First-principles data

formula  space group  method  E_f [eV atom⁻¹]
YVO₄ (yttrium orthovanadate)  I4₁/amd  DFT (LDA)  -3.38